{"formula": "L11 PdPt", "xc": "GGA-PBEsol", "resistivity times mean free path, ρλ (in the basal plane) [10⁻¹⁶ Ω m²]": 4.046, "resistivity times mean free path, ρλ (along c) [10⁻¹⁶ Ω m²]": 4.432}
{"formula": "AlB2-type B₂Mg", "xc": "r²SCAN", "resistivity times mean free path, ρλ (in the basal plane) [10⁻¹⁶ Ω m²]": 8.634, "resistivity times mean free path, ρλ (along c) [10⁻¹⁶ Ω m²]": 11.04}
{"formula": "AlNZr₂", "sg": "No. 166", "xc": "r²SCAN", "resistivity times mean free path, ρλ (in the basal plane) [10⁻¹⁶ Ω m²]": 17.40, "resistivity times mean free path, ρλ (along c) [10⁻¹⁶ Ω m²]": 15.86}
{"formula": "AgPtTi", "sg": "No. 129", "xc": "GGA-PBEsol", "resistivity times mean free path, ρλ (in the basal plane) [10⁻¹⁶ Ω m²]": 14.05, "resistivity times mean free path, ρλ (along c) [10⁻¹⁶ Ω m²]": 23.32, "Poisson's ratio (Hill average)": 0.358}
{"formula": "Ge₂Nb", "sg": "No. 139", "xc": "r²SCAN", "resistivity times mean free path, ρλ (in the basal plane) [10⁻¹⁶ Ω m²]": 12.61, "resistivity times mean free path, ρλ (along c) [10⁻¹⁶ Ω m²]": 17.75}
{"formula": "Ge₃RhSr", "sg": "No. 107", "xc": "GGA-PBEsol", "resistivity times mean free path, ρλ (in the basal plane) [10⁻¹⁶ Ω m²]": 21.39, "resistivity times mean free path, ρλ (along c) [10⁻¹⁶ Ω m²]": 14.21, "Poisson's ratio (Hill average)": 0.304, "longitudinal speed of sound in a polycrystal [km/s]": 4.595, "transverse speed of sound in a polycrystal [km/s]": 2.439, "elastic Debye temperature [K]": 300.3}
{"formula": "MoSi2-type PdTi₂", "xc": "GAM", "resistivity times mean free path, ρλ (in the basal plane) [10⁻¹⁶ Ω m²]": 10.79, "resistivity times mean free path, ρλ (along c) [10⁻¹⁶ Ω m²]": 13.43}
{"formula": "Pd", "sg": "Fm-3m", "case": "-0.75% biaxial strain in the (111) plane", "xc": "TPSS", "resistivity times mean free path, ρλ (in the basal plane) [10⁻¹⁶ Ω m²]": 4.024, "resistivity times mean free path, ρλ (along c) [10⁻¹⁶ Ω m²]": 4.631, "energy relative to the unstrained cell [meV/atom]": 1.570, "mean in-plane stress, positive in tension [GPa]": -2.406}
{"formula": "Pd₅Zn", "sg": "No. 189", "xc": "GGA-PBEsol", "resistivity times mean free path, ρλ (in the basal plane) [10⁻¹⁶ Ω m²]": 10.63, "resistivity times mean free path, ρλ (along c) [10⁻¹⁶ Ω m²]": 17.76, "Poisson's ratio (Hill average)": 0.374, "longitudinal speed of sound in a polycrystal [km/s]": 4.745, "transverse speed of sound in a polycrystal [km/s]": 2.126, "elastic Debye temperature [K]": 293.7}
{"formula": "LaTiN2", "sg": "P4/mmm", "xc": "r²SCAN", "resistivity times mean free path, ρλ (in the basal plane) [10⁻¹⁶ Ω m²]": 45.48, "resistivity times mean free path, ρλ (along c) [10⁻¹⁶ Ω m²]": 12.23}
{"formula": "CuRh₃", "sg": "No. 123", "xc": "r²SCAN", "resistivity times mean free path, ρλ (in the basal plane) [10⁻¹⁶ Ω m²]": 5.603, "resistivity times mean free path, ρλ (along c) [10⁻¹⁶ Ω m²]": 8.364}
{"formula": "BaCaIn₂Mg₂", "sg": "No. 164", "xc": "GGA-PBEsol", "resistivity times mean free path, ρλ (in the basal plane) [10⁻¹⁶ Ω m²]": 23.05, "resistivity times mean free path, ρλ (along c) [10⁻¹⁶ Ω m²]": 25.97, "Poisson's ratio (Hill average)": 0.218, "longitudinal speed of sound in a polycrystal [km/s]": 3.841, "transverse speed of sound in a polycrystal [km/s]": 2.308, "elastic Debye temperature [K]": 244.3}
{"formula": "NiRu", "sg": "No. 164", "xc": "GGA-PBEsol", "resistivity times mean free path, ρλ (in the basal plane) [10⁻¹⁶ Ω m²]": 5.758, "resistivity times mean free path, ρλ (along c) [10⁻¹⁶ Ω m²]": 5.159}
{"formula": "Nb3Ru", "sg": "P4/mmm", "xc": "r²SCAN", "resistivity times mean free path, ρλ (in the basal plane) [10⁻¹⁶ Ω m²]": 9.402, "resistivity times mean free path, ρλ (along c) [10⁻¹⁶ Ω m²]": 11.27}
{"formula": "CuHfZr", "sg": "No. 129", "xc": "GGA-PBEsol", "resistivity times mean free path, ρλ (in the basal plane) [10⁻¹⁶ Ω m²]": 13.88, "Poisson's ratio (Hill average)": 0.312, "longitudinal speed of sound in a polycrystal [km/s]": 4.418, "transverse speed of sound in a polycrystal [km/s]": 2.309, "elastic Debye temperature [K]": 291.4}
{"formula": "fcc Ag", "case": "+3% biaxial strain parallel to (111), zero out-of-plane strain", "xc": "GGA-PBEsol", "resistivity times mean free path, ρλ (in the basal plane) [10⁻¹⁶ Ω m²]": 8.729, "resistivity times mean free path, ρλ (along c) [10⁻¹⁶ Ω m²]": 8.493, "energy relative to the unstrained cell [meV/atom]": 22.35, "mean in-plane stress, positive in tension [GPa]": 6.617}
{"formula": "Ni₂P₂Ta", "sg": "No. 164", "xc": "GGA-PBEsol", "resistivity times mean free path, ρλ (in the basal plane) [10⁻¹⁶ Ω m²]": 11.13, "resistivity times mean free path, ρλ (along c) [10⁻¹⁶ Ω m²]": 8.446, "Poisson's ratio (Hill average)": 0.357, "longitudinal speed of sound in a polycrystal [km/s]": 5.734, "transverse speed of sound in a polycrystal [km/s]": 2.701, "elastic Debye temperature [K]": 382.7}
{"formula": "Ir₂ZnZr", "sg": "No. 123", "xc": "GGA-PBEsol", "resistivity times mean free path, ρλ (in the basal plane) [10⁻¹⁶ Ω m²]": 24.01, "resistivity times mean free path, ρλ (along c) [10⁻¹⁶ Ω m²]": 17.37, "Poisson's ratio (Hill average)": 0.327, "longitudinal speed of sound in a polycrystal [km/s]": 4.825, "transverse speed of sound in a polycrystal [km/s]": 2.448, "elastic Debye temperature [K]": 329.5}
{"formula": "AlLaPd", "sg": "No. 187", "case": "fixed LaPdGa cell", "xc": "r²SCAN", "resistivity times mean free path, ρλ (in the basal plane) [10⁻¹⁶ Ω m²]": 11.88, "resistivity times mean free path, ρλ (along c) [10⁻¹⁶ Ω m²]": 11.33}
{"formula": "CuPdV₃", "sg": "No. 107", "xc": "GGA-PBEsol", "resistivity times mean free path, ρλ (in the basal plane) [10⁻¹⁶ Ω m²]": 9.515, "resistivity times mean free path, ρλ (along c) [10⁻¹⁶ Ω m²]": 23.93, "Poisson's ratio (Hill average)": 0.365, "longitudinal speed of sound in a polycrystal [km/s]": 5.808, "transverse speed of sound in a polycrystal [km/s]": 2.679, "elastic Debye temperature [K]": 382.7}
{"formula": "AsSc₂Te", "sg": "No. 160", "xc": "GGA-PBEsol", "resistivity times mean free path, ρλ (in the basal plane) [10⁻¹⁶ Ω m²]": 15.81, "resistivity times mean free path, ρλ (along c) [10⁻¹⁶ Ω m²]": 65.17}
{"formula": "NbTaC2", "sg": "R-3m", "xc": "GGA-PBEsol", "resistivity times mean free path, ρλ (in the basal plane) [10⁻¹⁶ Ω m²]": 7.529, "resistivity times mean free path, ρλ (along c) [10⁻¹⁶ Ω m²]": 8.775}
{"formula": "AgGaTiZn", "sg": "No. 99", "xc": "r²SCAN", "resistivity times mean free path, ρλ (in the basal plane) [10⁻¹⁶ Ω m²]": 13.99, "resistivity times mean free path, ρλ (along c) [10⁻¹⁶ Ω m²]": 15.04}
{"formula": "Cu₂MgMo", "sg": "No. 123", "xc": "r²SCAN", "resistivity times mean free path, ρλ (in the basal plane) [10⁻¹⁶ Ω m²]": 8.133, "resistivity times mean free path, ρλ (along c) [10⁻¹⁶ Ω m²]": 20.61}